Computed values

Within r2SCAN meta-GGA, the (10-12) surface of TlSc4S3 (P63/mmc) is found to have a work function of 3.4 eV.
A (010)-oriented surface of Fe4Mn (Fmmm, No. 69) was studied in r2SCAN meta-GGA, where its work function equals 4.5 eV.